First-principles data

1. SiCl₄ on hydroxyl-covered α-Al₂O₃ (0001) with μ1-OH and bridging OH densities of 5.1 and 5.1 nm⁻², respectively, molecular adsorbate, areal density 0.73 nm⁻²: r2SCAN+rVV10 (remark: at best metastable, as a reacted form is lower in r2SCAN+rVV10) shortest Si-O bond length between adsorbate and surface 1.86 Å, shortest O-H···Cl hydrogen bond length, from surface H to acceptor Cl 2.36 Å, largest change in silicon-chlorine bond length on adsorption 0.103 Å